{"compound": "MoSeTe", "space_group": "P6̄m2, hexagonal", "method": "GW (G0W0@PBE)", "theoretical bandgap energy [eV]": 0.97}
{"compound": "ordered GaP₀.₈As₀.₂", "space_group": "R3m, rhombohedral", "method": "AM05", "E_form [eV atom⁻¹]": -0.39}